Simulation summary

first intermediate on the reaction path for Ti–O cleavage by HF₂⁻(aq) in TiO₂ modeled as the Ti(OH)₃-OTi(OH)₃ cluster, no further explicit waters, etchant at 1 mol/L, a path on which the metal first binds the new group; at this point: with the bond whole and a new group other than water on the metal; ωB97M-V/SMD//B3LYP-D4; Ti-O Wiberg bond order (bond to the leaving group) 0.94; intrinsic atomic orbital charge on the central Ti 1.54 e; intrinsic atomic orbital charge on the leaving O -0.77 e; Ti-F Wiberg bond order (new bond) 0.74
first transition state in the aqueous cleavage of the Ti-O bond of TiF3-OSi(OH)3 (a cluster model of a silicate of Ti) by H3PO4, 3 further explicit waters, etchant at 1 mol/L, a path on which the metal first binds the new group; at this point: Ti-O forms; ωB97M-V/SMD//B3LYP-D4; Ti-O Wiberg bond order (bond to the leaving group) 0.99; intrinsic atomic orbital charge on the central Ti 1.66 e; intrinsic atomic orbital charge on the leaving O -0.86 e; Ti-O Wiberg bond order (forming bond) 0.03
reaction intermediate for cleavage of the Ti–O bond in Ti(OH)₂F-OTi(OH)₃ (TiO₂ cluster model) by HF in aqueous solution, 3 further explicit waters, etchant at 1 mol/L, a path on which the metal first binds the new group; at this point: with the bond whole and a new group other than water on the metal; ωB97M-V/SMD//B3LYP-D4; Ti-O Wiberg bond order (bond to the leaving group) 1.25; intrinsic atomic orbital charge on the central Ti 1.52 e; intrinsic atomic orbital charge on the leaving O -0.71 e
second activated complex formed as F⁻ breaks the Ti–O bond of Ti(OH)₃-OTi(OH)₃ (a cluster mimicking TiO₂) in aqueous solution, no further explicit waters, etchant at 1 mol/L, a path on which the metal first binds the new group; at this point: Ti-O breaks; ωB97M-V/SMD//B3LYP-D4; Ti-O Wiberg bond order (bond to the leaving group) 0.08; intrinsic atomic orbital charge on the central Ti 1.54 e; intrinsic atomic orbital charge on the leaving O -0.79 e
first transition state in the aqueous cleavage of the Ti-O bond of Ti(OH)3-OTi(OH)3 (a cluster model of TiO2) by oxalic acid, 3 further explicit waters, etchant at 1 mol/L, a path on which the metal first binds the new group; at this point: Ti-O forms; ωB97M-V/SMD//B3LYP-D4; Ti-O Wiberg bond order (bond to the leaving group) 0.89; intrinsic atomic orbital charge on the central Ti 1.50 e; intrinsic atomic orbital charge on the leaving O -0.72 e; Ti-O Wiberg bond order (forming bond) 0.06
the first transition state in the aqueous cleavage of the Ti-O bond of Ti(OH)3-OTi(OH)3 (a cluster model of TiO2) by HF2⁻, 6 further explicit waters, etchant at 1 mol/L, a path on which the metal first binds the new group; at this point: Ti-F forms; ωB97M-V/SMD//B3LYP-D4; Ti-O Wiberg bond order (bond to the leaving group) 1; intrinsic atomic orbital charge on the central Ti 1.50 e; intrinsic atomic orbital charge on the leaving O -0.73 e; Ti-F Wiberg bond order (forming bond) 0.08